Simulation summary

Compound & Space group & Theory & Mean atomic volume [Å³/atom] \\
\hline
Nb2S5 & Pmmn & DFT-PBEsol & 26.9 \\